Calculated properties

- Ir5Ti (space group Cmmm, orthorhombic): DFT (r2SCAN) N(E) within ~0.2 eV of EF 0.773 states/eV per atom
- AlGa2In3P4Sb2 (space group Cm, monoclinic): hybrid DFT (HSE06) computed Eg 0.3 eV
- MnCr2TeO8 (space group Cmmm), (010) surface, 9.6 Å film: DFT (r2SCAN) (remark: not the ground state) N(E) within ~0.2 eV of EF 0.174 states/eV per atom, near-EF spin polarization 100 %, largest on-site spin moment 3.132 μB
- Zn2La2SiGe (space group C222_1, orthorhombic): DFT-PBEsol isotropic aggregate VP 4.934 km/s, aggregate shear-wave velocity VS 2.983 km/s, Debye temperature ΘD from the average sound velocity 350.8 K